| Formula | Symmetry | Case | Theory | Remark | Result |
|---|---|---|---|---|---|
| α-cristobalite SiO2(101) with 4.9 single silanols per nm² | - | C atom (in a molecule with no bond to the surface; bonded to 3 H and C; C-C 1.52 Å) of intact adsorbed Hf(NEtMe)4, coverage 0.61 per nm² | PBEsol ΔSCF on r2SCAN+rVV10 geometries | not checked against measurements; at best metastable, as a reacted form is lower | C 1s binding energy shift relative to C bonded to 3 H and one C in gas-phase Hf(NEtMe)4 0.26 eV |
| diamond (carbon) | - | substitutional B dopant, charge -1, atom: C with 3 C at 1.53 Å and 1 B at 1.58 Å, 1.6 Å from the defect | HSE06 ΔSCF on r2SCAN geometries | such values missed their lab check | C 1s binding energy shift with respect to the pristine bulk -2.25 eV |
| bare Ru(0001) slab | - | C atom (in CO; bonded to O, and to 3 Ru of the surface) of reacted tricarbonyl(1,3-cyclohexadiene)ruthenium (split into C8H8O2Ru (on Ru) and CO (on Ru)), coverage 0.99 × 10¹⁴ cm⁻² | r2SCAN ΔSCF on r2SCAN+rVV10 geometries | not checked against measurements; other products may be lower | core-level C 1s binding-energy shift (relative to C bonded to O and Ru in gaseous Ru(chd)(CO)3, after adding the adsorbate-free surface's work function) -2.96 eV; initial-state part of the C 1s shift (relative to C bonded to O and Ru in gaseous Ru(chd)(CO)3, after adding the adsorbate-free surface's work function) 0.06 eV; final-state (screening) part of the C 1s shift (relative to C bonded to O and Ru in gaseous Ru(chd)(CO)3, after adding the adsorbate-free surface's work function) -3.02 eV |
| clean Si(100)-p(2×2) surface with asymmetric dimers | - | C atom (bonded to O and Cr; one of 5 alike) of intact adsorbed Cr(CO)6, coverage 0.85 × 10¹⁴ cm⁻² | r2SCAN ΔSCF on r2SCAN+rVV10 geometries | not checked against measurements; less sure, as electrons probably drifted into a level that the hole pulls down | C 1s BE shift (ref. C bound to O and Cr in Cr(CO)6 gas) -1.61 eV; final-state (screening) part of the C 1s shift (relative to C bonded to O and Cr in gaseous Cr(CO)6) -1.69 eV |
| bare Mo(110) slab | - | C atom (in C2H6N; bonded to 3 H and N; one of 2 alike) of reacted Ta(NMe2)5 (split into C8H24N4Ta (on Mo) and C2H6N (on Mo)), coverage 0.89 × 10¹⁴ cm⁻² | PBEsol ΔSCF on r2SCAN+rVV10 geometries | not checked against measurements; other products may be lower | C 1s XPS chemical shift vs. C bonded to 3 H and N in gas-phase Ta[N(CH3)2]5 (adsorbate-free surface work function added) -0.49 eV |
| pristine (-111) facet of m-HfO2 | - | C atom (in C5H7O2; bonded to 3 H and C; one of 2 alike) of reacted acetylacetone (enol) (split into C5H7O2 (on Hf) and H (on O)), coverage 0.76 × 10¹⁴ cm⁻² | r2SCAN ΔSCF on r2SCAN+rVV10 geometries | not checked against measurements; other products may be lower | C 1s binding energy shift relative to C bonded to 3 H and C in gas-phase Hacac (1.50 Å from its heavy neighbor) -0.63 eV; initial-state part of the C 1s shift (relative to C bonded to 3 H and C in gaseous Hacac, 1.50 Å from its heavy neighbour) 0.54 eV; final-state (screening) part of the C 1s shift (relative to C bonded to 3 H and C in gaseous Hacac, 1.50 Å from its heavy neighbour) -1.17 eV |
| AlN(10-10) with one NH2 on each surface Al atom and one H on each surface N atom | - | C atom (in C9H24HfN3; bonded to 2 H, N and C; one of 3 alike) of the adsorbed product of the step N-H* + Hf(NEtMe)4 → N-Hf(NEtMe)3* + HNEtMe, coverage 1.08 × 10¹⁴ cm⁻² | PBEsol ΔSCF on r2SCAN+rVV10 geometries | not checked against measurements; the product may have lower forms | C 1s CLS relative to C bonded to 2 H, one N and one C in an isolated Hf(NEtMe)4 molecule -1.63 eV |
| bare RuAl(110) | - | C atom (in C4H4S; bonded to H and 2 C, and to Al and Ru of the surface) of reacted thiophene (rearranged), coverage 1.00 per nm² | PBEsol ΔSCF on r2SCAN+rVV10 geometries | not checked against measurements; other products may be lower | core-level C 1s binding-energy shift (relative to C bonded to H and 2 C in gaseous thiophene, after adding the adsorbate-free surface's work function) -1.04 eV |
| clean TiN(100) surface | - | C atom (bonded to 2 H and 2 C) of intact adsorbed EtCOOH, coverage 0.86 × 10¹⁴ cm⁻² | PBEsol ΔSCF on r2SCAN+rVV10 geometries | not checked against measurements; at best metastable, as a reacted form is lower; the hole is probably overscreened in this small cell; a charge-transfer final state, so the main line may lie higher | core-level C 1s binding-energy shift (relative to C bonded to 2 H and 2 C in gaseous EtCOOH, after adding the adsorbate-free surface's work function) -1.67 eV |
| clean Si-Co-Si trilayer-terminated CoSi2(111) | - | C atom (bonded to H and 2 C, and to Si and Co of the surface) of intact adsorbed MgCp2, coverage 0.91 × 10¹⁴ cm⁻² | RPBE ΔSCF on r2SCAN+rVV10 geometries | not checked against measurements; partly dissociated, with a bond stretched by over 18% | core-level C 1s binding-energy shift (relative to C bonded to H, 2 C and Mg in gaseous MgCp2, after adding the adsorbate-free surface's work function) -0.27 eV |
| 4H-SiC | P63mc | Hf on Si's site, 4H polytype, charge 0, on the Si site with 4 C at 1.88 to 1.89 Å, atom: C with 3 Si at 1.85 Å and 1 Hf at 2.09 Å, 2.1 Å from the defect | PBEsol ΔSCF on r2SCAN geometries | such values missed their lab check | C 1s BE shift referenced to the same crystallographic site in the pristine host -0.58 eV; C 1s core-level binding energy shift relative to the average over C sites in the perfect crystal -0.60 eV |
| bare Rh(111) slab | - | C atom (bonded to H, O and 2 C) of intact adsorbed iPrOH, coverage 1.01 × 10¹⁴ cm⁻² | r2SCAN ΔSCF on r2SCAN+rVV10 geometries | not checked against measurements | core-level C 1s binding-energy shift (relative to C bonded to H, O and 2 C in gaseous iPrOH, after adding the adsorbate-free surface's work function) -0.94 eV; initial-state part of the C 1s shift (relative to C bonded to H, O and 2 C in gaseous iPrOH, after adding the adsorbate-free surface's work function) 1.54 eV; final-state (screening) part of the C 1s shift (relative to C bonded to H, O and 2 C in gaseous iPrOH, after adding the adsorbate-free surface's work function) -2.48 eV |
| β-Si3N4 | P63/m | C on Si's site next to P on Si's site, charge -3, atom: C with 2 N at 1.50 to 1.53 Å, 1 P at 1.79 Å and 1 Si at 1.90 Å, part of the defect | PBEsol ΔSCF on r2SCAN geometries | such values missed their lab check | C 1s core-level shift with respect to C_Si in the 0 charge state -5.93 eV |
| bare W(110) slab | - | C atom (in C8H23N4Zr; bonded to 3 H and N; one of 7 alike) of reacted Zr(NMe2)4 (split into C8H23N4Zr (on W) and H (on W)), coverage 0.88 × 10¹⁴ cm⁻² | RPBE ΔSCF on r2SCAN+rVV10 geometries | not checked against measurements; other products may be lower | C 1s binding energy plus the adsorbate-free surface's work function, minus the 1s binding energy of C bonded to 3 H and N in gas-phase Zr(NMe2)4 -0.63 eV |
| hydroxylated anatase TiO2(001) at a terminal OH coverage of 4.7 nm⁻² | - | C atom (bonded to 3 H and C; 2.2 Å above the adsorbate-free surface's top heavy atom) of intact adsorbed iPrOH, coverage 0.78 × 10¹⁴ cm⁻² | HSE06 ΔSCF on r2SCAN+rVV10 geometries | not checked against measurements; the real surface's full reconstruction is left out | core-level C 1s binding-energy shift (relative to C bonded to 3 H and C in gaseous iPrOH) -0.23 eV |
| hydroxylated alpha-phase Al2O3 (0001) with 15.3 × 10¹⁴ bridging OH groups per cm² | - | C atom (bonded to 3 H and C; one of 4 alike) of intact adsorbed Zr(NEtMe)4, coverage 0.73 × 10¹⁴ cm⁻² | PBEsol ΔSCF on r2SCAN+rVV10 geometries | not checked against measurements | core-level C 1s binding-energy shift (relative to C bonded to 3 H and C in gaseous Zr(NEtMe)4) -1.09 eV |
| bare amorphous InGaZnO4 | - | C atom (bonded to 3 H and N; C-N 1.48 Å) of intact adsorbed (3-dimethylaminopropyl)dimethylindium, coverage 0.86 per nm² | r2SCAN ΔSCF on r2SCAN+rVV10 geometries | not checked against measurements; one small patch, and a learned potential made the glass; partly dissociated, with a bond stretched by over 18%; at best metastable, as a reacted form is lower | core-level C 1s binding-energy shift (relative to C bonded to 3 H and N in gaseous InMe2(dmp)) 0.78 eV; initial-state part of the C 1s shift (relative to C bonded to 3 H and N in gaseous InMe2(dmp)) 1.59 eV; final-state (screening) part of the C 1s shift (relative to C bonded to 3 H and N in gaseous InMe2(dmp)) -0.81 eV |
| Al2O3 film on (0001)-oriented 4H-SiC | - | C atom (bonded to 3 Si at 1.82 to 1.85 Å and 1 Al at 2.33 Å; 0.0 Å from the defect's centre; 0.9 Å into the 4H-SiC from the interface at the C face (000-1) of 4H-SiC) at a C dangling bond (backed by three Si) (charge -1; 0.9 Å into the 4H-SiC from the interface at the C face (000-1) of 4H-SiC) in a stack | HSE06 ΔSCF | atoms' shifts narrowly missed their lab check; one small model of the interface | C 1s XPS chemical shift from the mean binding energy in the defect-free 4H-SiC interior -1.24 eV |
| hydroxylated w-ZnO(0001) with a bridging OH coverage of 5.6 nm⁻² | - | C atom (in C6H6N; bonded to N and 2 C) of the adsorbed product of the step OH* + aniline → NHPh* + H2O, coverage 0.92 × 10¹⁴ cm⁻² | PBEsol ΔSCF on r2SCAN+rVV10 geometries | not checked against measurements; the slab has an unscreened polarization field; the product may have lower forms | C 1s core-level shift (CLS) referenced to C bonded to N and 2 C atoms in gas-phase PhNH2 -2.58 eV |
| pristine C54 TiSi2(001) | - | C atom (in CO; bonded to O, and to Ti of the surface) of reacted CoCp(CO)2 (split into C5H5Co (on Si and Ti), CO (on Ti) and CO (on Si and Ti)), coverage 0.64 × 10¹⁴ cm⁻² | PBEsol ΔSCF on r2SCAN+rVV10 geometries | not checked against measurements; the thin slab distorts; the surface is metastable, as it has a lower form; other products may be lower | C 1s CLS (ref. C bonded to O and Co in gaseous Co(C5H5)(CO)2, work function of the adsorbate-free surface added) -3.57 eV |
| bare Cu(111) slab | - | C atom (bonded to N and 2 C; C-N 1.36 Å, C-C 1.39 to 1.41 Å) of intact adsorbed benzotriazole, coverage 1.14 × 10¹⁴ cm⁻² | r2SCAN ΔSCF on r2SCAN+rVV10 geometries | not checked against measurements | core-level C 1s binding-energy shift (relative to C bonded to N and 2 C in gaseous benzotriazole, 1.36, 1.39 and 1.41 Å from its heavy neighbours, after adding the adsorbate-free surface's work function) -0.67 eV; initial-state part of the C 1s shift (relative to C bonded to N and 2 C in gaseous benzotriazole, 1.36, 1.39 and 1.41 Å from its heavy neighbours, after adding the adsorbate-free surface's work function) 1.79 eV; final-state (screening) part of the C 1s shift (relative to C bonded to N and 2 C in gaseous benzotriazole, 1.36, 1.39 and 1.41 Å from its heavy neighbours, after adding the adsorbate-free surface's work function) -2.46 eV |